Calculated properties

Formula, Space group, Case, Functional, Remark, Formation energy [eV]
Hg4SSeTe2, I-42m, "neutral Hg vacancy, 32-atom cell, from the pure elements", LDA, doubtful: it includes the strain energy of another functional's geometry, 1.91
ordered In0.75Ga0.25N, #121, "neutral interstitial Ga, vs. pure elements, 32 atoms/cell", PET-OMat-S (machine-learned potential), -, 4.87